DFT results

formula	case	method	remark	infrared intensity per cell for polarization perpendicular to the surface [km/mol]
low-cristobalite SiO2(101) (single-silanol coverage: 4.9 nm⁻²)	band of the bend of OH bonded to Si (one mode per cell) at the reacting site after the step O-H* + Hf(NEtMe)4 → O-Hf(NEtMe)3* + HNEtMe, 1.6 nm² cell	r2SCAN+rVV10	not checked against measurements; the product may have lower forms	29
otherwise H-covered Si(111)	band of the Si-H stretch of SiH bonded to two Cl and Si (one mode per cell) at the reacting site after the step SiH2Cl2(g) → SiHCl2* + H* (at two neighbouring top atoms (bare Si and bare Si)), 1.2 nm² cell	DFT-PBEsol	not checked against measurements; the product may have lower forms	3.1